At the PET-OMat-S (machine-learned potential) level, monoclinic As3Sb (#6) shows an atomic volume of 24.8 Å³ per atom.
At the PET-MAD-S 1.6 (machine-learned potential) level, TiW (Cmmm) (+3.6% uniaxial strain along [001]) shows an atomic volume of 16.3 Å³ per atom.
According to GGA-PBEsol, monoclinic In2GeSiO7 (#8) has an atomic volume of 12.4 Å³ per atom.
According to r²SCAN, Ti2TaNbN4 (R3m) has an atomic volume of 10.1 Å³ per atom.